formula & symmetry & theory & remark & result \\
\hline
yttrium vanadium oxide YVO$_3$ & Imma & r²SCAN+U & - & energy above hull 60 meV/atom; density 5.49 g/cm³ \\
scandium vanadium phosphide ScVP & Pnma & r2SCAN meta-GGA & - & mean Bader charge (Sc) 1.47 e; mean Bader charge (V) 0.48 e; mean Bader charge (P) -1.95 e \\
protactinium neptunium oxide Pa$_2$NpO$_6$ & P$\bar{3}$m1 & r²SCAN+U & - & mean Bader charge (Pa) 2.83 e; mean Bader charge (Np) 2.22 e; mean Bader charge (O) -1.31 e \\
europium neptunium oxide EuNpO$_3$ & Pnma & r2SCAN meta-GGA & - & distance to the next valence band of its spin 0.00 eV \\
Sc$_4$Rh$_2$PdGa intermetallic & R$\bar{3}$m & r2SCAN meta-GGA & - & volume 17.5 Å³/atom \\
LaMgPt2Si2 & P-3m1 & r2SCAN meta-GGA & - & plasma frequency 5.15 eV; rms Fermi velocity 6.50 ×10⁵ m/s; resistivity times mean free path 12.7 ×10⁻¹⁶ Ω m²; lowest plasma frequency 3.36 eV; highest plasma frequency 5.85 eV; resistivity times mean free path along best axis 10.4 ×10⁻¹⁶ Ω m² \\
Ba$_{2}$Mn$_{2}$N$_{6}$Pu & R-3m & r2SCAN meta-GGA & - & states at Fermi level with spin-orbit coupling 0.17 per eV per atom \\
TlDySe2 & R-3m & r²SCAN+rVV10 & - & electron mass (in the ab plane) 0.52 m_e; electron mass (along c) 2.9 m_e \\
Y$_2$Pd$_4$InAl intermetallic & P$\bar{3}$m1 & r2SCAN meta-GGA & - & shear modulus 35.5 GPa; Young's modulus 96.4 GPa; Poisson ratio 0.36; density 7.94 g/cm³; hydrostatic bulk modulus 110 GPa; universal anisotropy index 0.13 \\
K3TmY2S6 & C2/m & HSE06 hybrid DFT & 4f levels left out & computed band gap 3.28 eV \\
ScPuO4 & R-3m & r²SCAN shifted to the HSE06 gap & - & refractive index at 589 nm (across c) 2.41; refractive index at 589 nm (along c) 2.68 \\
copper nickel sulfide CuNiS$_4$ & C2/c & r²SCAN+rVV10 & - & formation energy -0.19 eV/atom \\
Pd5In2Ge & Pbam & r2SCAN meta-GGA & - & interband ε2 (0.5 eV) 127; interband ε2 (0.75 eV) 69; interband ε2 (1 eV) 35; interband ε2 (1.25 eV) 19; interband ε2 (1.5 eV) 15; interband ε2 (2 eV) 14 \\
Cl$_7$In$_3$S & P3m1 & r²SCAN+rVV10 & - & electron mass (in the ab plane) 0.38 m_e; electron mass (along c) 0.56 m_e \\
rhodium arsenide RhAs$_2$ & P2$_1$/c & r2SCAN meta-GGA & - & hole mass (at 2° from the normal to the bc plane) 0.24 m_e; hole mass (at 2° from c) 0.86 m_e; hole mass (along b) 0.98 m_e \\
Ag5Ga2Sn2 & P-1 & r2SCAN meta-GGA & - & volume 19.8 Å³/atom \\